Computed values

- RaLaCoIrO6 in P1: r²SCAN+U mean electron effective mass 3.20 m_e
- Ba3H2As4O14 in C2/c: r²SCAN mean electron effective mass 0.53 m_e
- Cs2Ag2ZrS4 in P42/mcm: r²SCAN+rVV10 mean electron effective mass 0.71 m_e
- BiCuCr2O8 in I-4m2: r²SCAN+U mean electron effective mass 1.60 m_e